Computed values

With HSE12s, we obtain for Ti2CuPb [P4/mmm] (remark: without LO-TO splitting) an ω$_{max}$(Γ) of 274 cm^-1.
Calculations on SrLu2S2H4 [I4/mmm] (+1% uniaxial strain along [100]) with CHGNet 0.3.0 (machine-learned potential) yield a softest optical mode frequency at q = 0 (negative if unstable) of -124.2 cm^-1.
Calculations on Na2ZnSiS4 [I-4] with PBEsol yield a CBM effective mass of 0.28 m0.
With MACE-MPA-0 (machine-learned potential), we obtain for MgTiGa$_{2}$ [P4/mmm, tetragonal] a single-crystal elastic constant C44 of 67.97 GPa, a Poisson's ratio (Hill) of 0.230, a polycrystalline longitudinal sound velocity of 5.532 km/s, a transverse acoustic velocity v$_{T}$ in polycrystalline form of 3.278 km/s and a Debye characteristic temperature from elastic data of 425.2 K.